First-principles data

Li3BiBr6 [#5] was studied in r2SCAN meta-GGA, where its average volume per atom equals 27 A^3/atom.

Within r2SCAN meta-GGA, Magnéli phase Ti8O15 is found to have a ΔEf of -3.3 eV/atom. As measured, Ti8O15 (P-1) has a formation enthalpy of -7105 kJ/mol, or -3.2017 eV/atom (298 K).

Within r2SCAN meta-GGA, Heusler Ni2MnSn [Fm-3m] is found to have a largest local moment of 3.85 Bohr magnetons, a saturation magnetic polarisation Js of 0.95 T, a magnitude of the spin polarisation P at the Fermi energy of 23 % and a magnetic energy difference ΔE = E_other − EFM (lowest-energy other order) of 83 meV per magnetic atom. Experimentally, it has a saturation magnetisation of 0.754 T (full Heusler, approximate value).

Li2Ba4Cd3As6 [Cmcm] was studied in a fit to the RPA's screening (on r2SCAN's bands), where its screening parameter equals 1.18 Å⁻¹.